Computed values

Within r2SCAN molecular dynamics, the recoil ejection of WCl2 from the surface of initially bare W(110), then modified (added Cl: 7.1 per nm²) (kick along the outward normal to the group WCl2 as a whole with ligands that it shared with its neighbours, which has 10 W-W and 4 Cl-W bonds to the surface and whose W lies 1.93 Å below the highest atom, 0.85 nm² cell at 0 K, one trajectory after a recoil of 11.87 eV) is found to have a normal component of the WCl2 kinetic energy after 17.2 fs of 10.29 eV, a normal component of the WCl2 kinetic energy after 36.1 fs of 8.09 eV, a normal component of the WCl2 kinetic energy after 60.17 fs of 5.81 eV, a normal component of the WCl2 kinetic energy after 84.88 fs of 4.36 eV, a normal component of the WCl2 kinetic energy after 114.19 fs of 2.88 eV and a normal component of the WCl2 kinetic energy after 154.38 fs of 1.56 eV.